Calculated properties

When a B substitutional on Te (B_Te) in 2H-MoTe2 [P63/mmc, #194] (with the pure elements as reservoirs) is calculated with hybrid DFT (HSE06) (remark: not checked against measurements), the formation energy with Fermi level in mid gap is 2.37 eV, the most stable charge with Fermi level in mid gap is -1 e, the formation energy with Fermi level at valence band top (charge 0) is 2.62 eV and the formation energy with Fermi level at valence band top (charge -1) is 2.98 eV.

We ran r2SCAN+rVV10 with HSE06 band edges on an Al substitutional on In (Al_In) in zincblende InSb [F-43m, #216] (with the pure elements as reservoirs) (remark: an unsure finite-size correction; not checked against measurements) and found that its formation energy with Fermi level in mid gap is -0.01 eV and its most stable charge with Fermi level in mid gap is 0.00 e.